Q: What does RPBE give for a 5-atom Zn cluster on bare TiN(111), ending in Ti (unreacted with the surface) (remark: the same calculation in r2SCAN+rVV10 missed its lab check; a larger cell may hold a lower, longer shape; the slab's magnetism may be an artefact)?
A: The energy of the heaped or upright form less the flat-lying form is 0.86 eV.

Q: What does rev-vdW-DF2 give for a 3-atom In cluster on the bare α-Al2O3(0001) surface (without surface reaction) (remark: the same calculation in r2SCAN+rVV10 missed its lab check; the heaped form may be barely stable, or a saddle; the flat form isn't level)?
A: The energy of the heaped or upright form less the flat-lying form is 0.82 eV.

Task: estimate the r2SCAN+rVV10 result for Sn_3 cluster on Si(111):H with each top-layer Si atom bonded to one H (without surface reaction) (remark: this method missed its lab check; rests on an intact structure that is metastable against reacting with the surface).
Answer: energy of the heaped or upright form less the flat-lying form -0.25 eV

Q: What does r2SCAN+rVV10 give for a 4-atom Sb cluster on α-cristobalite SiO2(101) with 4.9 F per nm² (unreacted with the surface) (remark: this method missed its lab check; the flat form isn't level)?
A: The energy of the heaped or upright form less the flat-lying form is -1.66 eV.

Q: What does rev-vdW-DF2 give for 3-atom platinum cluster on an unsupported MoS2 monolayer with one out of 16 upper-layer S atoms missing (without surface reaction) (remark: the same calculation in r2SCAN+rVV10 missed its lab check)?
A: The energy of the heaped or upright form less the flat-lying form is 0.53 eV.